Bis(acetylacetonato)dicarbonylruthenium adsorbed on hydroxylated m-ZrO₂(1̄11) surface (4.5 bridging OH/nm²) (supercell area of 1.33 nm²) was studied in r2SCAN+rVV10 (remark: crowded by its periodic images; includes a rearrangement of the surface; the adsorbed molecule has a nearly broken bond), where its minimum interatomic distance between O of the adsorbed molecule and Zr of the substrate surface equals 2.32 Å, its minimum interatomic distance between Ru of the adsorbed molecule and O of the substrate surface equals 2.06 Å, its minimum interatomic distance between O of the adsorbed molecule and H of the substrate surface equals 1.79 Å, its maximum adsorption-induced Ru–O bond stretching in the molecule equals 90 % and its q_Bader of the adsorbed molecule equals -0.17 e.